DFT results

Tl₄V₂O₆(OH)₂·H₂O (space group C2) by r2SCAN+rVV10 → atomic volume 15.1 Å³ per atom
K2LaBrF4 (space group P4/mmm) by GGA-PBEsol → atomic volume 20.1 Å³ per atom